Calculated properties

Crystal & Symmetry & Method & Hole polaron level above the VBM [eV] & STH binding energy [eV] \\
\hline
C₃H₁₀PO₃N & No. 4 & r2SCAN+rVV10 & 2.56 & 1.05 \\